Computed values

MS0 predicts that CrPt4 (#87) (remark: not the ground state) has a magnetic moment per atom of 0.53 μB per atom.